Calculated properties

According to rev-vdW-DF2, Ir(211) with adsorbed SiH has a shortest interfacial Si–Ir bond, adsorbate Si to surface Ir of 2.44 Å and a Si–H bond length in the adsorbate of 1.50 Å.

According to rev-vdW-DF2, cyclo[C(CH2CH3)(SiH2)CHCHCHCH] on the Si termination of IrSi(011) (axis setting b < a < c) has a shortest interfacial Si–Ir bond, adsorbate Si to surface Ir of 2.36 Å, a shortest interfacial H–Ir bond, adsorbate H to surface Ir of 1.85 Å, a shortest interfacial C–Si bond, adsorbate C to surface Si of 1.93 Å, a shortest interfacial C–Ir bond, adsorbate C to surface Ir of 2.40 Å, a length of the longest C-C bond within the adsorbed species of 1.59 Å and a C–Si bond length in the adsorbate of 1.93 Å.